First-principles data

Calculations on AlCl3(ads) on AlCl-precovered Ir(111) with an AlCl areal density of 4.8 × 10^14 cm⁻² (1.03 nm² cell) with rev-vdW-DF2 (remark: an adsorbed state may be short-lived) yield a net Bader charge on the adsorbate of 0.05 e, a work function change on adsorption of 0.45 eV and a highest harmonic wavenumber of the adsorbate of 471 cm-1.

Calculations on Ru(cyclo[CH2CHCHCHCHCH]) on O-precovered Ru(10-15) (13.3 O atoms/nm²) (1.35 nm² cell) with rev-vdW-DF2 (remark: the search may have missed a lower arrangement of the layer) yield a net Bader charge on the adsorbate of 1.23 e, a work function change on adsorption of -1.54 eV and a highest harmonic wavenumber of the adsorbate of 3107 cm-1.

Calculations on SiOC(CF3)(CHC(CF3)(O)) on Rh(100) with rev-vdW-DF2 yield a net Bader charge on the adsorbate of -0.01 e, a work function change on adsorption (one adsorbate per 1.82 nm²) of 0.32 eV and a highest harmonic wavenumber of the adsorbate of 3090 cm-1.